F diffusion along the coincidence interface of Ru(0001) with Si-terminated 3C-SiC(111), matched at 4:3 surface cells, rotated by 30°, SiC strained by 1.4% and 1.4%; DFT (r2SCAN) (remark: this method missed its lab check; an idealized interface; not relaxed in its magnetic state); migration barrier of the pair of substitutional F and a vacancy on Ru sites (along [2-1-10]) 2.45 eV; migration barrier of the pair of substitutional F and a vacancy on Ru sites (along [01-10]) 2.45 eV